HSE06 hybrid DFT run on SrCaMo2O8 in I-4 (remark: doubtful: it includes the strain energy of another functional's geometry) finished: mixing energy relative to SrMoO4 and CaMoO4 in the I41/a structure = 7.433 meV atom⁻¹
GGA-PBEsol run on Ta2TiSi3C6 in P3m1, +1.2% shear strain between [0001] and [11-20] finished: electronic DOS in a window of about ±0.4 eV centered on the Fermi energy = 0.310 states/eV per atom, energy difference ΔE with respect to the unstrained lattice = 0.244 meV atom⁻¹, σ_shear = 0.559 GPa
GGA-PBEsol run on MgCdSe2 in R3m, -3.6% uniaxial strain along [0001] finished: energy difference ΔE with respect to the unstrained lattice = 6.083 meV atom⁻¹, uniaxial stress σ (positive in tension) = -1.898 GPa
r2SCAN meta-GGA run on orthorhombic CaAg2 in #74, +3% biaxial strain in the (010) plane (remark: without LO-TO splitting) finished: highest optical phonon frequency at Γ = 196 cm⁻¹
WC run on GeSe2 in Fdd2 finished: calculated min. direct gap = 1.610 eV; vs measured: GeSe2 (P21/c): band gap 2.5 eV (crystalline)
HSE06 hybrid DFT run on monoclinic Pb2CaMoO6 in #12 (remark: without LO-TO splitting) finished: highest optical phonon frequency at Γ = 796 cm⁻¹
r2SCAN+D3(BJ)-ATM run on orthorhombic YAgSSe in #35 finished: mean atomic volume = 23 Å³/atom
PBEsol on HSE06 bands + SOC run on Zn2SeTe in R3m (remark: doubtful) finished: spherically averaged electron mobility μ_n (300 K) = 760.1 cm²/(V s), basal-plane electron mobility at 300 K = 744.0 cm²/(V s), c-axis electron mobility at 300 K = 792.3 cm²/(V s), electron mobility (strain-plane average, 300 K) = 744.0 cm²/(V s), μ_e at 300 K (⊥ strained plane) = 792.3 cm²/(V s), direction-averaged hole drift mobility at 300 K = 172.4 cm²/(V s)
HSE06 hybrid DFT run on CdS in R3m, +1.5% biaxial strain in the (0001) plane finished: calculated E_g = 2.1 eV; vs measured: unstrained CdS (phase not stated): band gap 2.4 eV (bulk crystal)
r2SCAN+rVV10 run on Cd3GeI8 in R-3m finished: mean atomic volume = 36 Å³/atom
mBJ run on monoclinic Li2CdSnTe3Se in #8 finished: calculated E_g = 1.4 eV
r2SCAN meta-GGA run on tetragonal ZrTaSi in #139 finished: electronic DOS in a window of about ±0.2 eV centered on the Fermi energy = 0.471 states/eV per atom, Drude plasma energy ħω_p averaged over directions = 4.206 eV, Drude plasma frequency for light polarized in the basal plane = 4.544 eV, c-axis Drude plasma frequency = 3.431 eV, direction-averaged ρλ = 15.85 10⁻¹⁶ Ω m², basal-plane resistivity scaling figure of merit (ρ_0λ) = 14.23 10⁻¹⁶ Ω m²
TPSS run on orthorhombic WMoO4 in #65 finished: electronic DOS in a window of about ±0.2 eV centered on the Fermi energy = 0.295 states/eV per atom
r2SCAN meta-GGA run on cubic Ba2ScZrO6 in #225 finished: ρ = 5.700 g/cc, average distance from each atom to its closest neighbor = 2.269 Å, lattice parameter a = 8.390 Å, avg. NN distance at the Zr site (6 neighbors) = 2.093 Å
r2SCAN+SOC run on hexagonal ZnTe in #194 finished: electronic DOS in a window of about ±0.4 eV centered on the Fermi energy = 0.285 states/eV per atom
PET-OMat-S (machine-learned potential) run on In3B4P4As3 in R3m finished: formation energy per atom = 0.1 eV per atom